Computed values

compound; symmetry; case; theory; remark; result
reaction Ir(hfac)(CO)2(g) + 9/2 CH3CH2OH(g) → Ir(s) + 9/2 CH3CHO(g) + 3/2 C2H2(g) + 4 CO(g) + 1/2 H2(g) + 6 HF(g); -; hfac: hexafluoroacetylacetonate; r²SCAN+rVV10//rev-vdW-DF2; this method missed its lab check, putting depositions too far uphill; "reaction energy (electronic) 8.75 eV; Gibbs free energy of reaction at 200 °C and 1 bar partial pressure of each gas -0.53 eV; Gibbs free energy of reaction at 300 °C and 1 bar partial pressure of each gas -2.22 eV; Gibbs free energy of reaction at 400 °C and 1 bar partial pressure of each gas -3.92 eV"
the reaction CH3CHI* → CH2CHI* + H* on Cu(111); -; -; rev-vdW-DF2; "this method missed its lab check; only an estimate, as no saddle converged; further bonds break past the saddle"; ETS − EIS, with the adsorbed reactant as initial state 1.38 eV
HfO2/SiO2/Si0.75Ge0.25(001) (channel strained to Si); -; "added S atom (bonded to 2 Si at 2.11 Å with an angle of 101°; 0.6 Å into the amorphous SiO2 from the Si0.75Ge0.25/SiO2 interface at the channel's lower face) at a Si dangling bond (backed by two Ge and one Si) with added S (charge -1; 0.2 Å into the Si0.75Ge0.25 from the Si0.75Ge0.25/SiO2 interface at the channel's lower face) in a stack"; HSE06 ΔSCF; "atoms' shifts narrowly missed their lab check; one small model of the interface; the alloy is an ordered stand-in"; S 2p3/2 BE referenced to the Si0.75Ge0.25 VBM (calibrated to a single experimental peak) 161.56 eV
amorphous In-Zn-O with In:Zn = 1:5; -; "O atom (bonded to 4 Zn; 3.29 Å from the defect) at an O vacancy (charge 0; the missing O was bonded to 1 In and 3 Zn; nearest metals In at 2.1 Å, Zn at 2.2 Å, Zn at 2.5 Å, Zn at 2.7 Å and Zn at 3.1 Å)"; HSE06 on r²SCAN geometries; "such values missed their lab check; a learned potential made the glass; it may ionize in a larger cell"; ¹⁷O quadrupole coupling C_Q (eQV_zz/h) 2.45 MHz
an extra Nb atom in hydrogenated amorphous silicon nitride (SiN:H) with 20% H; -; charge 0, mean over cells' lowest sites; PBEsol on r²SCAN geometries; "not checked against measurements; the glass is a bond-switching model"; "solution energy with respect to elemental bulk Nb 1.36 eV; incorporation energy relative to an isolated Nb atom -6.35 eV"
C; Fd-3m; Mo on C's site, charge +1, spin 1/2, about C2v symmetry, nucleus: C with 4 C at 1.54 to 1.56 Å, 2.94 Å from the atom with the most spin, mean of 4 alike; PBEsol on HSE06 geometries; -; "isotropic ¹³C hyperfine coupling constant 1.24 MHz; ¹³C anisotropic hyperfine parameter b (A∥ = a + 2b) 0.75 MHz; net spin within the atom's Voronoi cell 0.003 electrons"
transition state for S diffusion into Ti(0001); -; 1.9 S atoms/nm², between its most stable site up to 2.15 Å deep and that 2.15 to 4.3 Å deep; rev-vdW-DF2; magnetic, but relaxed without spin; "ν⊥(S) (lower of two modes perpendicular to the path, fixed host) 379 1/cm; S vibrational frequency (higher of two transverse modes, frozen lattice) 420 1/cm"
ordered Hf0.5Zr0.5O2; Pc, monoclinic; pair made of aluminum substituting for zirconium and yttrium substituting for zirconium, polar orthorhombic phase, Hf and Zr in alternate (001) planes, charge -1, spin 1/2, about C1 symmetry, nucleus: Y with 8 O at 2.14 to 3.04 Å, part of the defect, 2.58 Å from the atom with the most spin; r²SCAN on HSE06 geometries; "this charge is never the stable one; the isotropic part lacks core polarization"; "isotropic hyperfine constant a of yttrium-89 0.74 MHz; anisotropic ⁸⁹Y hyperfine parameter b (A∥ = a + 2b) -0.93 MHz"
Si3N4 on the polar faces of Al0.25Ga0.75N; -; "Si atom (bonded to 4 N at 1.71 to 1.81 Å; 1.8 Å from the defect's centre; 4.3 Å into the amorphous Si3N4 from the interface at the N face (000-1) of Al0.25Ga0.75N) at an N dangling bond (backed by two Si) (charge +1; 3.4 Å into the amorphous Si3N4 from the interface at the N face (000-1) of Al0.25Ga0.75N) in a stack"; r²SCAN ΔSCF on HSE06 geometries; "atoms' shifts narrowly missed their lab check; one small model of the interface; the defect has rebonded away from its first site; the frozen core made Si's shifts 12% too large in test molecules"; ΔBE(Si 2p) vs. the interior mean of defect-free amorphous Si3N4 0.63 eV
clean Mo(110) surface; -; "C atom (bonded to H and 2 C, and to Mo of the surface; one of 2 alike) of intact adsorbed CoCp2, coverage 0.89 per nm²"; PBEsol ΔSCF on r²SCAN+rVV10 geometries; "not checked against measurements; partly dissociated, with a bond stretched by over 18%"; EB(C 1s) + Φ(adsorbate-free surface) − EB(C 1s of C bonded to 4 H in gas-phase CH4) -2.28 eV
Ge(100)-(2×1), with one OH and one H on each dimer, and every OH on the same side of the row; -; "surface O atom (bonded to Ge, and to W of the adsorbate; level with the adsorbate-free surface's top heavy atom) beside the adsorbed product of the step O-H* + WF6 → O-WF5* + HF, coverage 0.78 per nm²"; PBEsol ΔSCF on r²SCAN+rVV10 geometries; "its lab check passed, but had no case like this; the product may have lower forms; less sure, as electrons probably drifted into a level that the hole pulls down"; O 1s binding energy (referenced to the vacuum level of the adsorbate-free surface, calibrated to one measured line) 536.40 eV
β-Ga2O3; C2/m; Li on Ga's site next to Zn on Ga's site, charge 0, spin 1/2, on the Ga site with 4 O at a mean 1.84 Å and the Ga site with 4 O at a mean 1.84 Å, about C1 symmetry, nucleus: Ga with 6 O at 1.96 to 2.09 Å, 3.28 Å from the atom with the most spin; DD-PBE0 on HSE06 geometries; the isotropic part lacks core polarization; "isotropic hyperfine parameter a(⁶⁹Ga) -29.8 MHz; anisotropic part (A∥ − a_iso)/2 of the ⁶⁹Ga hyperfine interaction -0.28 MHz"
ZnO; P63mc; wurtzite structure, under a constant hydrostatic pressure of 4 GPa, in tension along [0001], other stresses relaxed, stress and strain counted from the hydrostatic state; r²SCAN; -; "strain enthalpy at 15% tensile strain 138.1 meV/atom; strain enthalpy at 17.5% tensile strain 189.4 meV/atom; strain enthalpy at 18.8% tensile strain 217.3 meV/atom; strain enthalpy at 20% tensile strain 245.8 meV/atom; strain enthalpy at 21.2% tensile strain 274.0 meV/atom; strain enthalpy at 22.5% tensile strain 292.4 meV/atom"
amorphous In-Ga-Zn oxide (In:Ga:Zn = 1:2:1); -; "O atom (bonded to 1 In, 1 Ga and 2 Zn; 2.78 Å from the defect) at an O vacancy with one H 2.4 Å away (charge -1; as H on metal; the missing O was bonded to 3 Ga; the metals nearest to the vacant site are Ga at 1.4 Å, Zn at 2.0 Å, Ga at 2.3 Å, Zn at 3.0 Å and Ga at 3.2 Å)"; r²SCAN; "such values missed their lab check; a learned potential made the glass; metals trap two of the electrons, and in HSE06 such forms are almost never as stable as charge +1"; "¹⁷O quadrupole coupling C_Q (eQV_zz/h) -3.19 MHz; EFG tensor asymmetry 0.26"
solid Ni(hfac)2(MeCN)2; -; molecular crystal, space group Cmce, 2 formula units per primitive cell; r²SCAN-D4//rev-vdW-DF2; the same calculation in rev-vdW-DF2 missed its lab check on differences between like compounds; "sublimation energy excluding zero-point and thermal contributions 171.9 kJ/mol; molar enthalpy of sublimation at T = 298 K, taken as the electronic sublimation energy minus 2RT 166.9 kJ/mol; D4 dispersion contribution to the static sublimation energy 72.8 kJ/mol"
NH2 on unpassivated ZrN(100); -; coverage 0.73 per nm², intact; r²SCAN+rVV10; the program warned about an electronic state; "shortest N-Zr bond length between adsorbate and surface 2.38 angstrom; largest change in nitrogen-hydrogen bond length on adsorption -0.008 angstrom"
CH3C(CH2)NH2(ads) on NiAl(100) with Al termination; -; -; detailed balance with unit sticking on optB88-vdW//rev-vdW-DF2; the same calculation in rev-vdW-DF2 missed its lab check on binding energies; "log10(k_des/s⁻¹) at 200 °C -8.9; log10(k_des/s⁻¹) at 300 °C -4.1; log10(k_des/s⁻¹) at 400 °C -0.7"
IGZO (InGaZnO4); P2/m, monoclinic; pair made of lithium substituting for zinc and a fluorine interstitial, Ga and Zn ordered in rows, charge +1, spin 3/2, about C1 symmetry, nucleus: Zn with 4 O at 1.94 to 1.98 Å, 4.22 Å from the atom with the most spin; HSE; the isotropic part lacks core polarization; "⁶⁷Zn Fermi contact parameter a -8.35 MHz; ⁶⁷Zn anisotropic hyperfine constant b (A∥ = a + 2b) 0.55 MHz"
porous OSG (SiCOH) with CH3/Si = 2/3 (Si27C18O45H54 cell); -; reaction Si-O + CH3OH → Si-OCH3 + H-O of one molecule with one Si-O bond, at one 1.62 Å bond picked as typical, with the attacked Si bonded to 3 O and 1 C, and the leaving O to 2 Si at an angle of 150° to the bond; PBE0-D3(BJ) on r²SCAN+rVV10 geometries; the glass is a bond-switching model; "calculated band gap at Γ of the host cell before the molecule is added 7.70 eV; calculated Eg (supercell, Γ, pre-reaction complex) 7.17 eV; calculated Eg (Γ point, TS) 6.96 eV; calculated cell bandgap at the Γ point after the reaction 7.57 eV"
a Ga vacancy with added 2 H near the interface of amorphous Al2O3 on amorphous InGaZnO4; -; 2.2 Å into the amorphous InGaZnO4 from interface 1; HSE; "one site in one model; a broken-symmetry spin state; this method missed its lab check"; Fermi contact coupling of 17O at the atom carrying the most spin, charge state +4 -79.5 MHz
In0.5Ga0.5As(110) slab, initially bare, with Cl surface coverage of 2.7 atoms per square nanometre; -; removal of one surface atom as AsCl3(g), 1.46 nm² cell; RPBE//r²SCAN+rVV10; "not checked against measurements; a rebuilt layer, which a real surface needn't reach; an upper bound; the alloy is an ordered stand-in"; lowest-energy removal cost among the sites examined, any ligands taken off the surface 2.64 eV
Pd 4-atom cluster supported on TiN(111) with a complete F layer occupying the next layer of N sites; -; lowest heaped or upright form; r²SCAN+rVV10; an idealized termination; "d_min(Pd-Pd) in the cluster 2.53 angstrom; distance to the nearest surface F atom 2.46 angstrom; net atomic charge summed over the cluster, Bader method 0.29 e; cluster-projected net spin moment, Hirshfeld scheme 2.1 Bohr magnetons; adhesion energy of the cluster to the support, without cluster relaxation energy (positive = attractive) 0.89 eV"
Ti-O bond breaking by HF2⁻(aq) in TiO2 modeled as a Ti(OH)3-OTi(OH)3 cluster; -; 3 further explicit waters, etchant at 1 mol/L, a path on which the metal first binds the new group; ωB97M-V/SMD//B3LYP-D4; "this method missed its lab check; the metal has fewer neighbors than in many solids, so may react far more easily than its film; the metal may hold too few waters; ωB97M-V's barriers on metals are below measured ones; forms with a further bridge, which can be much lower, were left out"; "free energy of activation ΔG_act (25 °C, max. rise from reactants or any prior minimum) 29.7 kJ/mol; log10 of the per-bond transition state theory rate in s⁻¹ at 25 °C in 1 M etchant 7.6"
CO adsorbate on the CoAl(110) slab with mixed Al–Co termination and a pre-existing adlayer of 5.5 AlCl units per nm²; -; 0.91 nm² cell; RPBE//rev-vdW-DF2; the same calculation in rev-vdW-DF2 missed its lab check on clean surfaces; "adsorption energy ΔE_ads (exothermic negative) -1.73 eV; adsorption energy relative to that on the clean surface (positive = destabilized) 0.17 eV"